Simulation summary

When ZrAgZn2 intermetallic in Fm-3m, #225 is calculated with GGA-PBEsol, the enthalpy of formation is -0.21 eV atom⁻¹.
When AgZnGa6 intermetallic in P4/mmm, #123 is calculated with GGA-PBEsol, the enthalpy of formation is 0.04 eV atom⁻¹.